Formula  Case  Functional  Remark  Result
gas-phase ion-pair formation e⁻ + TaCl4(NMe2) → TaCl4⁻ + NMe2⁺ (rearranged) + e⁻  -  B2GP-PLYP-D3(BJ)//ωB97X-D3(BJ)  not checked against measurements; a ground state's spin is unsure  thermodynamic threshold (T = 0 K) 7.45 eV
amorphous Al₂O₃ film on amorphous InGaZn₄O₇  O atom (bonded to 3 Al at 1.79 to 1.93 Å; 3.6 Å into the amorphous Al2O3 from the interface) in a stack  PBEsol ΔSCF on HSE06 geometries  atoms' shifts narrowly missed their lab check; one small model of the interface  O 1s BE shift (reference: mean peak position inside the amorphous Al₂O₃ film) 0.20 eV; initial-state O 1s CLS (vs. a-Al₂O₃ interior average) 0.31 eV; final-state part of the O 1s CLS (vs. a-Al₂O₃ interior mean) -0.11 eV